Simulation summary

1. Sc3GaN4 (Pmmm), +0.8% biaxial strain in the (010) plane: HSE06 calculated minimum vertical band gap 1.584 eV
2. tetragonal Na₂K₂SSe (#99): r²SCAN+rVV10 calculated minimum vertical band gap 2.230 eV
3. tetragonal CaS₂ (#140): HSE06 calculated minimum vertical band gap 3.079 eV
4. tetragonal Be₄CdTe₅ (#119), uniaxial strain ∥ [001]: -1.6%: HSE06 calculated minimum vertical band gap 2.408 eV, elastic strain energy 1.369 meV atom⁻¹, longitudinal stress in uniaxial tension (+) or compression (−) -1.098 GPa